| compound | space group | system | functional | result |
|---|---|---|---|---|
| BiCoTi (110) surface | F4̄3m | thickness t = 4.2 Å | DFT (r2SCAN) | mean distance to the nearest neighbour 2.292 Å; distance between the film's outermost nuclei 2.981 Å; shortest distance between two atoms 2.102 Å |
| NaSnN | P63mc | (11-20) surface, 10.0 Å film | DFT (PBEsol) | mean distance to the nearest neighbour 2.193 Å; distance between the film's outermost nuclei 9.443 Å; shortest distance between two atoms 2.008 Å |
| HgCd₂S₂Se (112̄0) surface | P3m1 | thickness t = 4.3 Å | DFT (PBE) | mean distance to the nearest neighbour 2.511 Å; distance between the film's outermost nuclei 2.755 Å; shortest distance between two atoms 2.486 Å |
| V₂CAs (112̄0) surface | P6₃/mmc | thickness t = 6.1 Å | DFT (r2SCAN) | mean distance to the nearest neighbour 2.112 Å; distance between the film's outermost nuclei 5.488 Å; shortest distance between two atoms 1.978 Å |
| Ti | Fm-3m | (001) surface, 10.3 Å film | DFT (PBE) | mean distance to the nearest neighbour 2.803 Å; distance between the film's outermost nuclei 7.999 Å; shortest distance between two atoms 2.778 Å |
| Cs2CaZnBr6 | Fm-3m | (110) surface, 15.7 Å film | DFT (PBE) | mean distance to the nearest neighbour 2.839 Å; distance between the film's outermost nuclei 16.50 Å; shortest distance between two atoms 2.274 Å |
| VFeB2 | Amm2 | (010) surface, 9.0 Å film | DFT (PBE) | mean distance to the nearest neighbour 1.952 Å; distance between the film's outermost nuclei 7.411 Å; shortest distance between two atoms 1.700 Å |
| TaAlO₄ (001) surface | P2/c | thickness t = 7.4 Å | DFT (PBE) | mean distance to the nearest neighbour 1.877 Å; distance between the film's outermost nuclei 6.573 Å; shortest distance between two atoms 1.844 Å |
| Si2CGe | R3m | (11-20) surface, 5.3 Å film | DFT (PBE) | mean distance to the nearest neighbour 2.011 Å; distance between the film's outermost nuclei 4.566 Å; shortest distance between two atoms 1.809 Å |
| ZnHgSeTe (112̄0) surface | R3m | thickness t = 8.6 Å | DFT (PBEsol) | mean distance to the nearest neighbour 2.501 Å; distance between the film's outermost nuclei 6.952 Å; shortest distance between two atoms 2.379 Å |
| HfSSe | P2/m | two-dimensional structure, 4 monolayers | PBE+D3(BJ) | mean distance to the nearest neighbour 2.580 Å; height between the outermost atoms 21.13 Å; mean spacing of the layers 5.959 Å |
| Bi₂AuAgBa₂ (112̄0) surface | P6̄m2 | thickness t = 10.0 Å | DFT (PBE) | mean distance to the nearest neighbour 3.023 Å; distance between the film's outermost nuclei 7.962 Å; shortest distance between two atoms 2.779 Å |
| CsCNO | Pnma | (100) surface, 11.7 Å film | DFT (PBEsol) | mean distance to the nearest neighbour 1.670 Å; distance between the film's outermost nuclei 10.86 Å; shortest distance between two atoms 1.200 Å |
| PdPt3 | Pm-3m | (111) surface, 9.1 Å film | DFT (PBE) | mean distance to the nearest neighbour 2.782 Å; distance between the film's outermost nuclei 7.011 Å; shortest distance between two atoms 2.773 Å |
| WSSe | C2/m | two-dimensional structure, 1 layer thick | PBE+D3(BJ) | mean distance to the nearest neighbour 2.451 Å; height between the outermost atoms 3.410 Å; lattice constant a 3.223 Å; lattice constant b 5.573 Å |
| Al₂Ru₃Nb (010) surface | Cmmm | thickness t = 19.1 Å | DFT (PBEsol) | mean distance to the nearest neighbour 2.599 Å; distance between the film's outermost nuclei 17.00 Å; shortest distance between two atoms 2.569 Å |
| SiC | P63/mmc | (10-10) surface, 9.9 Å film | DFT (PBEsol) | mean distance to the nearest neighbour 1.993 Å; distance between the film's outermost nuclei 8.863 Å; shortest distance between two atoms 1.959 Å |
| In₄CuLi (100) surface | I422 | thickness t = 10.1 Å | DFT (PBE) | mean distance to the nearest neighbour 2.741 Å; distance between the film's outermost nuclei 8.522 Å; shortest distance between two atoms 2.663 Å |
| TiTa₂C₃ (001) surface | I4/mmm | thickness t = 13.2 Å | DFT (PBEsol) | mean distance to the nearest neighbour 2.130 Å; distance between the film's outermost nuclei 11.07 Å; shortest distance between two atoms 2.039 Å |
| monoclinic NbAlO₄ (100) surface | - | thickness t = 5.8 Å | DFT (PBE) | mean distance to the nearest neighbour 1.853 Å; distance between the film's outermost nuclei 4.081 Å; shortest distance between two atoms 1.816 Å |
| rhombohedral BN | - | two-dimensional structure, 2 monolayers | rev-vdW-DF2 | mean distance to the nearest neighbour 1.449 Å; height between the outermost atoms 3.283 Å; mean spacing of the layers 3.281 Å |
| anatase TiO₂ (110) surface | - | thickness t = 5.3 Å | DFT (PBEsol) | mean distance to the nearest neighbour 1.815 Å; distance between the film's outermost nuclei 4.369 Å; shortest distance between two atoms 1.788 Å |
| Ga3PAsSb | Imm2 | (100) surface, 8.2 Å film | DFT (PBE) | mean distance to the nearest neighbour 2.460 Å; distance between the film's outermost nuclei 6.771 Å; shortest distance between two atoms 2.359 Å |
| B32 CdLi (111) surface | - | thickness t = 11.6 Å | DFT (PBE) | mean distance to the nearest neighbour 2.839 Å; distance between the film's outermost nuclei 10.35 Å; shortest distance between two atoms 2.775 Å |